Computed values

With RPBE, we obtain for the neutral V_Te defect (site 2 of 3) in ordered CdSe0.4Te0.6 [Cm] (pure-element reservoirs, 30-atom supercell) (remark: doubtful: it includes the strain energy of another functional's geometry) an E_f of 2.08 eV. Calculations on a sheet of W2Te3S with HSE06 yield a calculated band gap of 1.67 eV. With r2SCAN, we obtain for a N2TaV(11-20) slab [P-6m2] (5.7 Å thick layer) (remark: doubtful: it includes the strain energy of another functional's geometry) a surface energy γ of 3.07 J m⁻². With MACE-MPA-0+D3(BJ) (machine-learned potential), we obtain for Ge2O2S4Sn [P1] a bulk modulus B_0 of 31 GPa.